First-principles data

PET-OMat-S+D3(BJ) (machine-learned potential) gives Ti4Ni4In2SbP (I-4) (remark: without LO-TO splitting) a maximum zone-center phonon frequency (no LO-TO splitting) of 318 1/cm.
r2SCAN gives BeCd2ZnS4 (R3m) (under uniaxial strain of +2.4% in the [11-20] direction, other dimensions fixed) a lowest optical phonon frequency at Γ (imaginary shown as negative) of 34.57 1/cm, an average electronic part of the relative permittivity of 5.368 and a mean long-wavelength refractive index of 2.317.